formula & space group & case & method & result & experiment \\
\hline
Ga2AlPAs2 & I-4m2 & - & DFT (r2SCAN) & unit-cell edge length a 3.960 angstrom; c 16.78 angstrom; calculated density 4.383 g/cc; average nearest-neighbour interatomic distance 2.414 angstrom; min. Al–1NN distance 2.441 angstrom; longest Al bond length in the first coordination shell 2.441 angstrom & - \\
Fe$_{9}$Ge & C2/m, no. 12 & at a pressure of 10 GPa & DFT (r2SCAN) & unit-cell edge length a 11.98 angstrom; b-axis length 3.978 angstrom; c 4.892 angstrom; calculated density 8.513 g/cc; average nearest-neighbour interatomic distance 2.425 angstrom; min. Fe–1NN distance 2.405 angstrom & Fe0.9Ge0.1 (α solid solution, Im-3m) at ambient pressure: density 7.97 g/cm³ (heat treated at 1000 C) \\
Sc$_{2}$Te & I4/mmm, no. 139 & -3% (001) biaxial strain & DFT (r2SCAN) & unit-cell edge length a 3.987 angstrom; c 16.45 angstrom; calculated density 5.527 g/cc; average nearest-neighbour interatomic distance 2.888 angstrom; min. Sc–1NN distance 2.819 angstrom; longest Sc bond length in the first coordination shell 3.008 angstrom & - \\
GaAl$_{2}$P$_{2}$As & P3m1, no. 156 & +2.25% (0001) biaxial strain & DFT (r2SCAN) & unit-cell edge length a 4.002 angstrom; c 9.484 angstrom; calculated density 3.289 g/cc; average nearest-neighbour interatomic distance 2.393 angstrom; min. As–1NN distance 2.451 angstrom; longest As bond length in the first coordination shell 2.456 angstrom & - \\
ScGaN$_{2}$ & R$\bar{3}$m, no. 166 & - & DFT (PBEsol) & unit-cell edge length a 3.106 angstrom; c 14.76 angstrom; calculated density 5.765 g/cc; average nearest-neighbour interatomic distance 2.162 angstrom & - \\
Cs$_{2}$Li$_{2}$Cd$_{2}$Te$_{3}$Se & C2, no. 5 & - & DFT (r2SCAN) & unit-cell edge length a 6.510 angstrom; b-axis length 15.64 angstrom; c 6.512 angstrom; calculated density 4.840 g/cc; average nearest-neighbour interatomic distance 2.977 angstrom; angle between the a and c axes of the conventional cell 90.42 degrees & - \\
In$_{2}$Al$_{2}$PAs$_{3}$ & R3m, no. 160 & - & hybrid DFT (HSE06) & unit-cell edge length a 4.130 angstrom; c 40.53 angstrom; calculated density 4.487 g/cc; average nearest-neighbour interatomic distance 2.495 angstrom; min. As–1NN distance 2.447 angstrom; longest As bond length in the first coordination shell 2.647 angstrom & - \\
SrZn$_{2}$InGa & I4mm, no. 107 & - & DFT (r2SCAN) & unit-cell edge length a 4.422 angstrom; c 11.30 angstrom; calculated density 6.058 g/cc; average nearest-neighbour interatomic distance 2.766 angstrom & - \\